Simulation summary

We ran optB86b-vdW on BaMnSb2 (I4/mmm) (+1.5% uniaxial strain along [001], other dimensions held) and found that its magnetic moment is 0.00 Bohr magnetons per atom.

We ran GGA-PBE on CoCu (P3m1) (-0.75% biaxial strain parallel to (0001)) and found that its magnetic moment is 0.79 Bohr magnetons per atom.